crystal & symmetry & case & theory & remark & axial ⁹¹Zr hyperfine coupling b (A∥ = a + 2b) [MHz] \\
\hline
monoclinic ZrO2 & P21/c & Ba on Zr's site, charge -1, spin 1/2, about C1 symmetry, nucleus: Zr with 7 O at 2.05 to 2.23 Å, 2.19 Å from the atom with the most spin & r2SCAN on HSE06 geometries & this charge is never the stable one; the isotropic part lacks core polarization; in a test radical the isotropic part was over 25% off the all-electron value & 0.33 \\